Simulation summary

HSE06 (relaxed in HSE06) gives nitrogen substituting for oxygen in amorphous InGaZnO$_4$ (O site originally coordinated by Zn (1.91 Å) and three In (2.16, 2.16 and 2.29 Å)) (remark: a learned potential made the glass; not checked against measurements, and a related check on crystals missed; one site in one model) a reaction energy of filling the O vacancy (negative if favourable) (from ½N2, charge 0 when empty and -1 when filled, Fermi level at the conduction band minimum) of 0.27 eV and a reaction energy of filling the O vacancy (negative if favourable) (from ½N2, charge +2 when empty and -1 when filled, Fermi level at the conduction band minimum) of -0.71 eV.